Task: estimate the HSE06 result for intermetallic V3Rh2Pt in P4/mmm.
Answer: calculated bandgap 0.0 eV

Task: estimate the OFR2 result for a selenium-for-oxygen substitution (Se_O) in ScGeO in P4/nmm (1 of 8 replaced).
Answer: N(E) within ~0.4 eV of E_F 0.223 states/eV per atom

Q: What does r2SCAN give for the (010) surface plane of magnesium mercury selenide (Mg2HgSe3) in Cc (film thickness 12.7 Å)?
A: The E_surf is 0.4 J/m^2.

Q: What does HSE12s give for a (100)-oriented film of intermetallic HfTi2Al2 (approximately 7 Å thick, indexed in the ordered unit cell, with Mg on the outermost Al sites) (remark: doubtful)?
A: The N(E) within ~0.2 eV of E_F is 0.632 states/eV per atom.

Q: What does r2SCAN give for a tin-for-silicon substitution (Sn_Si) in chromium manganese iridium silicide (CrMnIrSi) in F-43m (1 of 8 replaced)?
A: The N(E) within ~0.4 eV of E_F is 0.362 states/eV per atom, the spin polarization near the Fermi level is 53.93 %, the cell spin magnetic moment is 64 μB and the largest on-site spin moment is 4.004 μB.

Q: What does MACE-MPA-0+D3(BJ) (machine-learned potential) give for a gallium-for-aluminum substitution (Ga_Al) in Zn2AlNO2 in Cmc21 (1 of 6 replaced)?
A: The substitution energy is 2.2 eV.

Q: What does HSEsol give for a (001) film of CrAl2 (about 12 Å thick, with Mg for the outermost Al)?
A: The calculated bandgap is 0.0 eV.

Task: estimate the SG4 result for sodium lithium silver iodide (NaLi2AgI4) in I-42m.
Answer: direction-averaged hole mass m_h (harmonic mean) 1.024 m_0

Task: estimate the r2SCAN+rVV10 result for Cr substituting for Zn in Ti2ZnN in P63/mmc (1 in 8).
Answer: substitution energy 1.1 eV

Task: estimate the SevenNet-l3i5 (machine-learned potential) result for CaLa3InSnGe4 in Pm.
Answer: aggregate shear-wave velocity V_S 1.783 km/s and elastic Debye temperature θ_D 200.8 K

Q: What does optB86b-vdW give for intermetallic RuCo6 in R-3m?
A: The N(E) within ~0.4 eV of E_F is 1.310 states/eV per atom, the spin polarization near the Fermi level is -40.50 % and the largest on-site spin moment is 1.626 μB.

Task: estimate the r2SCAN result for a selenium-for-chlorine substitution (Se_Cl) (site 1 of 2) in Cs2NbOCl5 in I4mm (1 of 20 replaced).
Answer: cell spin magnetic moment 1 μB and largest on-site spin moment 0.661 μB

Q: What does r2SCAN give for the (110) surface plane of barium arsenide (BaAs3) in P21/c (film thickness 9.9 Å)?
A: The work function is 3.5 eV.

Q: What does r2SCAN give for Pb3SnSe3Te in P4mm?
A: The V/N is 31 Å3/atom.

Q: What does rVV10 give for a freestanding sheet of manganese tantalum sulfide (MnTa2S6) in C2/m (2L)?
A: The magnetic moment is 0.1 Bohr magnetons per atom.

Q: What does r2SCAN give for a (11-20)-oriented film of titanium vanadium carbide (TiVC2) (approximately 7 Å thick, indexed in the ordered unit cell, with Ta on the outermost V sites)?
A: The N(E) within ~0.2 eV of E_F is 0.410 states/eV per atom.